{"compound": "densified a-SiO2", "system": "one Ar atom, one amorphous cell, at its Si8O8 ring bottleneck, nearest atom 1.71 Å from the center in the gas-free matrix, minimum penetrant–matrix distance Ar–O 2.52 Å", "method": "r2SCAN on r2SCAN+rVV10 geometries", "remark": "not checked against measurements; the glass is a bond-switching model", "barrier to permeation (highest point of the easiest path through the glass, relative to the free gas) [eV]": 2.28, "barrier to diffusion (highest point of the easiest path through the glass, relative to the lowest site) [eV]": 2.19}
{"compound": "porous organosilica glass (SiCOH) with Me/Si = 2/3 (simulation cell: Si27C18O45H54)", "system": "one Ne atom, one amorphous cell, at the diffusion path's bottleneck, nearest atom 2.69 Å from its center in the gas-free matrix, minimum penetrant–matrix distance Ne–H 2.71 Å", "method": "r2SCAN on r2SCAN+rVV10 geometries", "remark": "not checked against measurements; the glass is a bond-switching model; a lower path may be missing; the top is approximate, as no saddle converged", "barrier to permeation (highest point of the easiest path through the glass, relative to the free gas) [eV]": -0.02, "barrier to diffusion (highest point of the easiest path through the glass, relative to the lowest site) [eV]": 0.03}
{"compound": "Si40O40N18C10H14 model of amorphous SiOCN with 11 at.% hydrogen", "system": "one Ne atom, at the diffusion bottleneck of one supercell, ring containing 9 Si, 1 C, 3 N and 5 O, centred 2.07 Å from the nearest atom of the undistorted network, closest approach Ne···H 2.28 Å", "method": "PBE0-D3(BJ) on r2SCAN+rVV10 geometries", "remark": "not checked against measurements; the glass is a bond-switching model", "barrier to permeation (highest point of the easiest path through the glass, relative to the free gas) [eV]": 0.44, "barrier to diffusion (highest point of the easiest path through the glass, relative to the lowest site) [eV]": 0.53}
{"compound": "amorphous Si44N62H26 (a model of SiN:H at 20 at.% H concentration)", "system": "one NH3 molecule", "method": "rev-vdW-DF2 on r2SCAN+rVV10 geometries", "remark": "not checked against measurements; the glass is a bond-switching model; for the intact gas, which may also react with the glass; in some cells a lower path may be missing", "barrier to permeation (highest point of the easiest path through the glass, relative to the free gas, median over 5 cells) [eV]": 1.77}
{"compound": "hydrogenated amorphous silicon, with 10% H (modelled as H12Si108)", "system": "one Ar atom, at one cell's bottleneck, in a ring of 16 Si atoms, centred 1.36 Å from the nearest atom of the undisturbed glass, closest contact Ar to H 2.23 Å", "method": "r2SCAN on r2SCAN+rVV10 geometries", "remark": "not checked against measurements; a learned potential made the glass", "barrier to permeation (highest point of the easiest path through the glass, relative to the free gas) [eV]": 2.21, "barrier to diffusion (highest point of the easiest path through the glass, relative to the lowest site) [eV]": 1.84}
{"compound": "organosilicate glass (SiCOH) with one methyl group to three Si (modelled as Si30C10O55H30)", "system": "one H2 molecule, at one cell's bottleneck, centred 2.27 Å from the nearest atom of the undisturbed glass, closest contact H to H 2.19 Å", "method": "rev-vdW-DF2 on r2SCAN+rVV10 geometries", "remark": "not checked against measurements; the glass is a bond-switching model; the gas only turns or shifts at the saddle; the top is approximate, as no saddle converged", "barrier to permeation (highest point of the easiest path through the glass, relative to the free gas) [eV]": 0.13, "barrier to diffusion (highest point of the easiest path through the glass, relative to the lowest site) [eV]": 0.26}
{"compound": "carbon-doped oxide (SiCOH) with one CH3 per Si (amorphous Si22C22O33H66 model)", "system": "one HCl molecule", "method": "r2SCAN on r2SCAN+rVV10 geometries", "remark": "not checked against measurements; the glass is a bond-switching model; in some cells a lower path may be missing, or the top is approximate, as no saddle converged, or one of the path's saddles is unconfirmed, so the barrier may be too low", "barrier to permeation (highest point of the easiest path through the glass, relative to the free gas, median over 5 cells) [eV]": 0.26, "barrier to diffusion (highest point of the easiest path through the glass, relative to the lowest site, median over 5 cells) [eV]": 0.52}
{"compound": "amorphous SiOC (9 at.% C, no H, modeled as Si42C10O64)", "system": "one N2 molecule, at the bottleneck of one simulation cell, within a ring of 6 Si, 1 C and 5 O, centered 1.73 Å from the nearest atom of the unperturbed glass, shortest contact N···O 2.29 Å", "method": "r2SCAN+rVV10", "remark": "not checked against measurements; the glass is a bond-switching model; for the intact gas, which may also react with the glass", "barrier to permeation (highest point of the easiest path through the glass, relative to the free gas) [eV]": 2.81, "barrier to diffusion (highest point of the easiest path through the glass, relative to the lowest site) [eV]": 3.12, "zero-point correction to the barrier to permeation [eV]": 0.07}
{"compound": "AlN (amorphous)", "system": "one H2 molecule", "method": "r2SCAN on r2SCAN+rVV10 geometries", "remark": "not checked against measurements; a learned potential made the glass; for the intact gas, which may also react with the glass; may be too low, as a cell with no path isn't counted", "barrier to permeation (highest point of the easiest path through the glass, relative to the free gas, median over 4 cells) [eV]": 4.25, "barrier to diffusion (highest point of the easiest path through the glass, relative to the lowest site, median over 4 cells) [eV]": 3.76}
{"compound": "a-SiC:H with 42 at.% H (modeled as Si40C44H60)", "system": "one H2O molecule, bottleneck geometry for a single cell: centre to nearest atom of the empty glass 1.4 Å, shortest guest–glass separation H···H 1.45 Å", "method": "rev-vdW-DF2 on r2SCAN+rVV10 geometries", "remark": "not checked against measurements; the glass is a bond-switching model", "barrier to permeation (highest point of the easiest path through the glass, relative to the free gas) [eV]": 0.52, "barrier to diffusion (highest point of the easiest path through the glass, relative to the lowest site) [eV]": 0.91}
{"compound": "amorphous SiO2 with one OH group to six Si (modelled as Si36O75H6)", "system": "one H2 molecule, at one cell's bottleneck, in a ring of 11 Si and 11 O atoms, centred 2.32 Å from the nearest atom of the undisturbed glass, closest contact H to O 2.25 Å", "method": "r2SCAN on r2SCAN+rVV10 geometries", "remark": "not checked against measurements; the glass is a bond-switching model", "barrier to permeation (highest point of the easiest path through the glass, relative to the free gas) [eV]": 0.32, "barrier to diffusion (highest point of the easiest path through the glass, relative to the lowest site) [eV]": 0.36}
{"compound": "BPSG with an atomic ratio B:P:Si = 3:2:14 (modeled as Si28B6P4O75)", "system": "one Ar atom, one cell's bottleneck, ring composition 7 Si, 1 B, 3 P, 11 O, center 2.36 Å from the nearest unperturbed host atom, shortest guest–host distance 2.69 Å (Ar–O)", "method": "PBE0-D3(BJ) on r2SCAN+rVV10 geometries", "remark": "not checked against measurements; the glass is a bond-switching model", "barrier to permeation (highest point of the easiest path through the glass, relative to the free gas) [eV]": 0.81, "barrier to diffusion (highest point of the easiest path through the glass, relative to the lowest site) [eV]": 1.00}
{"compound": "Si4O5N2 (amorphous)", "system": "one NO molecule", "method": "rev-vdW-DF2 on r2SCAN+rVV10 geometries", "remark": "not checked against measurements; a learned potential made the glass; the search can miss sites where the gas takes an electron or reacts", "barrier to permeation (highest point of the easiest path through the glass, relative to the free gas, median over 5 cells) [eV]": 1.31}
{"compound": "amorphous hydrogenated silicon carbonitride (a-SiCN:H) containing 39 at.% hydrogen (Si36N22C28H54 model)", "system": "one Xe atom, one amorphous cell, at the diffusion path's bottleneck, nearest atom 2.03 Å from its center in the gas-free matrix, minimum penetrant–matrix distance Xe–H 2.32 Å", "method": "PBE0-D3(BJ) on r2SCAN+rVV10 geometries", "remark": "not checked against measurements; the glass is a bond-switching model", "barrier to permeation (highest point of the easiest path through the glass, relative to the free gas) [eV]": 1.24, "barrier to diffusion (highest point of the easiest path through the glass, relative to the lowest site) [eV]": 1.15}
{"compound": "Al2O3 (amorphous)", "system": "one H2 molecule, one amorphous cell, at its Al5O5 ring bottleneck, nearest atom 1.83 Å from the center in the gas-free matrix, minimum penetrant–matrix distance H–O 1.95 Å", "method": "r2SCAN on r2SCAN+rVV10 geometries", "remark": "not checked against measurements; a learned potential made the glass", "barrier to permeation (highest point of the easiest path through the glass, relative to the free gas) [eV]": 2.01, "barrier to diffusion (highest point of the easiest path through the glass, relative to the lowest site) [eV]": 1.72}
{"compound": "Nb2O5 (amorphous)", "system": "one Ne atom, one amorphous cell, at its Nb5O5 ring bottleneck, nearest atom 2.13 Å from the center in the gas-free matrix, minimum penetrant–matrix distance Ne–O 2.33 Å", "method": "rev-vdW-DF2 on r2SCAN+rVV10 geometries", "remark": "not checked against measurements; a learned potential made the glass", "barrier to permeation (highest point of the easiest path through the glass, relative to the free gas) [eV]": 0.82, "barrier to diffusion (highest point of the easiest path through the glass, relative to the lowest site) [eV]": 0.86}
{"compound": "organosilicate glass (SiCOH) with 25% of the bridging O atoms replaced by CH2 (Si32C16O48H32 supercell)", "system": "one CO2 molecule, at one cell's bottleneck, in a ring of 8 Si, 2 C and 6 O atoms, centred 2.06 Å from the nearest atom of the undisturbed glass, closest contact C to H 2.25 Å", "method": "PBE0-D3(BJ) on r2SCAN+rVV10 geometries", "remark": "not checked against measurements; the glass is a bond-switching model", "barrier to permeation (highest point of the easiest path through the glass, relative to the free gas) [eV]": 0.64, "barrier to diffusion (highest point of the easiest path through the glass, relative to the lowest site) [eV]": 1.09}
{"compound": "amorphous SiBCN with 8% H (modelled as Si28B24N54C8H10)", "system": "one H2O molecule, at one cell's bottleneck, in a ring of 3 Si, 4 B, 1 C and 6 N atoms, centred 1.63 Å from the nearest atom of the undisturbed glass, closest contact H to N 1.64 Å", "method": "rev-vdW-DF2 on r2SCAN+rVV10 geometries", "remark": "not checked against measurements; the glass is a bond-switching model; for the intact gas, which may also react with the glass", "barrier to permeation (highest point of the easiest path through the glass, relative to the free gas) [eV]": 0.99, "barrier to diffusion (highest point of the easiest path through the glass, relative to the lowest site) [eV]": 1.63}
{"compound": "amorphous hydrogenated silicon carbonitride (a-SiCN:H) containing 21 at.% hydrogen (Si46N32C26H28 model)", "system": "one CO molecule, one amorphous cell, at the diffusion path's bottleneck, nearest atom 1.66 Å from its center in the gas-free matrix, minimum penetrant–matrix distance C–H 1.96 Å", "method": "rev-vdW-DF2 on r2SCAN+rVV10 geometries", "remark": "not checked against measurements; the glass is a bond-switching model; for the intact gas, which may also react with the glass; the gas reacts beyond the saddle", "barrier to permeation (highest point of the easiest path through the glass, relative to the free gas) [eV]": 1.51, "barrier to diffusion (highest point of the easiest path through the glass, relative to the lowest site) [eV]": 1.82}